Q: What does rev-vdW-DF2 with HSE06 band edges give for Si on Li's site in ferroelectric LiTaO3 (space group R3c) (with the pure elements as reservoirs) (remark: not checked against measurements)?
A: The midgap formation energy is -1.62 eV and the q minimizing the formation energy E$_f$(q) at E$_F$ = E$_g$/2 above the VBM is 3 e.

Q: What does rev-vdW-DF2 with HSE06 band edges give for N at an interstitial site in zinc blende GeSi (Δμ$_i$ = 0 for all elements, relative to the elemental phases) (remark: a lower state may be missing; not checked against measurements)?
A: The midgap formation energy is 1.57 eV and the q minimizing the formation energy E$_f$(q) at E$_F$ = E$_g$/2 above the VBM is 0.00 e.

Task: estimate the rev-vdW-DF2 with HSE06 band edges result for Co at an interstitial site in diamond (carbon) (Δμ$_i$ = 0 for all elements, relative to the elemental phases) (remark: a lower state may be missing; not checked against measurements).
Answer: midgap formation energy 14.48 eV and q minimizing the formation energy E$_f$(q) at E$_F$ = E$_g$/2 above the VBM 0.00 e

Task: estimate the HSE06 result for Mg at an interstitial site in polar orthorhombic zirconia (Δμ$_i$ = 0 for all elements, relative to the elemental phases) (remark: a lower state may be missing; not checked against measurements).
Answer: midgap formation energy -0.01 eV, q minimizing the formation energy E$_f$(q) at E$_F$ = E$_g$/2 above the VBM 2 e, formation energy at the VBM for charge state +2 -5.54 eV and formation energy at the VBM for charge state 0 3.90 eV

Q: What does rev-vdW-DF2 with HSE06 band edges give for O at an interstitial site in 2H-tungsten diselenide (Δμ$_i$ = 0 for all elements, relative to the elemental phases) (remark: a lower state may be missing; not checked against measurements)?
A: The midgap formation energy is -0.49 eV and the q minimizing the formation energy E$_f$(q) at E$_F$ = E$_g$/2 above the VBM is 0.00 e.

Q: What does HSE06 give for Si on O's site in rutile TiO2 (space group P42/mnm) (with the pure elements as reservoirs) (remark: an unsure finite-size correction; not checked against measurements)?
A: The midgap formation energy is -4.78 eV, the q minimizing the formation energy E$_f$(q) at E$_F$ = E$_g$/2 above the VBM is 6 e and the formation energy at the VBM for charge state +6 is -15.01 eV.

Q: What does r²SCAN with HSE06 band edges give for Zn at an interstitial site in cubic yttrium oxide (Δμ$_i$ = 0 for all elements, relative to the elemental phases) (remark: a lower state may be missing; not checked against measurements)?
A: The midgap formation energy is 1.80 eV and the q minimizing the formation energy E$_f$(q) at E$_F$ = E$_g$/2 above the VBM is 2 e.

Task: estimate the rev-vdW-DF2 with HSE06 band edges result for Cr at an interstitial site in β-silicon nitride (space group P6$_3$/m, hexagonal) (Δμ$_i$ = 0 for all elements, relative to the elemental phases) (remark: a lower state may be missing; not checked against measurements).
Answer: midgap formation energy 3.67 eV and q minimizing the formation energy E$_f$(q) at E$_F$ = E$_g$/2 above the VBM 1 e